First-principles data

When ordered Si0.5Ge0.5O2 (C222_1) is calculated with DFT-LDA, the enthalpy of mixing ΔH_mix from the P41212 end members SiO2 and GeO2 is 14.08 meV atom⁻¹.